InAl3BAs5 (space group R3m), Ga substituting for In, 1 in 4 by OFR2 => computed electronic gap between occupied and empty levels 0.000 eV
Sb2ScY (space group Pmmn), (100) slab, slab thickness = 8.4 Å by r2SCAN+rVV10 => surface energy 1.3 J/m²
AlAs3In2 (space group Cmc21) by HSE06 hybrid DFT => unit-cell edge length a 4.204 Å, lattice parameter b 21.86 Å, lattice parameter c 6.908 Å, mass density 5.037 g/cm³, mean nearest-neighbour (NN) spacing 2.520 Å, closest atom–atom distance 2.451 Å
CuAlTe2 (space group I-42d), Ti substituting for Cu, 1 in 8 by DFT-LDA => net spin magnetization integrated over the cell 2.926 Bohr magnetons, largest local spin magnetic moment μ_spin 2.099 Bohr magnetons
Al2NbNi (space group P4/mmm), (110) slab, slab thickness = 10.1 Å by PET-OMat-S (machine-learned potential) => surface energy 1.7 J/m²
Ir2Ni8Zn (space group C2/m), (001) slab, slab thickness = 10.9 Å by HSE06 hybrid DFT => total magnetic moment per atom 0.7 Bohr magnetons per atom
MnNi6Pt5 (space group Cmmm), (010) slab, slab thickness = 16.8 Å by DFT (PBEsol) => computed electronic band gap 0.0 eV
AuNiSn6 (space group R-3) by TM => density of states N(E) averaged over approximately EF ± 0.2 eV 0.406 states/eV per atom
Pd5Se (space group C2/m), (100) slab, slab thickness = 15.4 Å by optB86b-vdW => density of states N(E) averaged over approximately EF ± 0.2 eV 0.973 states/eV per atom
NbRh5Zr6 (space group Immm), (001) slab, slab thickness = 20.6 Å by r2SCAN+SOC => work function φ 4.0 eV
NbRu3Ni2Al4 (space group Amm2), (010) surface, 4.2 Å film by DFT (PBEsol) => surface energy 2.3 J/m²
RuY8 (space group P-62m), neutral Y vacancy (14-fold site), supercell of 27 atoms by r2SCAN meta-GGA => displacement d_max of the most displaced host atom 0.637 Å
C2Hf4InZn (space group P-6m2), (11-20) slab, slab thickness = 8.2 Å by HSE06 hybrid DFT => density of states N(E) averaged over approximately EF ± 0.2 eV 0.494 states/eV per atom
SiTe4Tl2Zn (space group I-42m) by PET-OMat-S (machine-learned potential) => lowest ω_opt(Γ) (< 0 if imaginary) 13.68 cm⁻¹
Cl3HMn (space group P-1), 2D slab, 2-layer by rVV10 (remark: not the ground state) => cleaving energy 0.2 J/m²
ordered Pb2CdS1.5Se1.5 (space group C2/m) by DFT (PBEsol) (remark: without LO-TO splitting) => highest Γ-point phonon frequency 212 cm⁻¹
fergusonite lanthanum niobate, Hf replacing Nb, sublattice concentration 1/4 by r2SCAN+D3(BJ) => net spin magnetization integrated over the cell 1 Bohr magnetons, largest local spin magnetic moment μ_spin 0.277 Bohr magnetons
Ga2VZr6, slab cut parallel to the (10-10) plane, approximately 13 Å thick, indexed in the ordered unit cell, with Al on the outermost Ga sites by DFT-LDA (remark: doubtful) => total magnetic moment per atom 0.0 Bohr magnetons per atom
CGeSi8 (space group Imm2), neutral Si vacancy (site 2 of 8), 50-atom host supercell, chemical potentials taken from the elemental phases by HSE06 hybrid DFT (remark: doubtful: it includes the strain energy of another functional's geometry) => E_f 2.1 eV
Cd2S3Se3Zn4 (space group Pm), In replacing Zn (site 1 of 4), sublattice concentration 1/8 by vdW-DF2 (remark: doubtful: it includes the strain energy of another functional's geometry) => substitution energy 1.1 eV
CaYS2 (space group P63/mmc), (11-20) surface, 5.8 Å film by DFT-LDA (remark: doubtful: it includes the strain energy of another functional's geometry) => surface energy 1.2 J/m²
AlCo4Nb (space group F-43m) by WC => density of states N(E) averaged over approximately EF ± 0.4 eV 1.249 states/eV per atom, spin polarization ratio near the Fermi energy -2.98 %, largest local spin magnetic moment μ_spin 0.059 Bohr magnetons
C2SeSnV4 (space group P-6m2), B replacing C, sublattice concentration 1/8 by HSE06 hybrid DFT => density of states N(E) averaged over approximately EF ± 0.4 eV 0.381 states/eV per atom
CoGe4Ir (space group P4/mmm), (101) slab, slab thickness = 6.6 Å by BLYP => work function φ 4.2 eV